Simulation summary

formula  symmetry  system  method  remark  result
Cu2CoIrS4  Pm  -  MS2  doubtful: it includes the strain energy of another functional's geometry  formation energy per atom -0.31 eV atom⁻¹
Ca3InO  P63/mmc  (11-20) surface, 13.7 Å film  GGA-PBEsol  -  specific surface energy 0.94 J/m2
In2TaNbO8  P2  -  GGA-PBEsol  -  formation energy per atom -2.40 eV atom⁻¹
monoclinic In4AlP2Sb3  C2  -  PET-MAD-S 1.6 (machine-learned potential)  without LO-TO splitting  top zone-centre optical mode 393 1/cm